formula & space group & system & theory & result \\
\hline
tetragonal MnLaBaO4 & I4mm, no. 107 & - & r²SCAN & density 6.538 g/cm³; mean distance to the nearest neighbour 2.173 Å; lattice constant a 3.917 Å; lattice constant c 13.08 Å; mean distance from the Mn site to its 5 nearest neighbours 1.977 Å \\
monoclinic Ru6Mo & C2/m, no. 12 & -2.4% biaxial strain in the (001) plane, other dimensions held & r²SCAN & mean distance to the nearest neighbour 2.628 Å; shortest distance from Mo to its first shell of neighbours 2.649 Å; longest distance from Mo to its first shell of neighbours 2.704 Å \\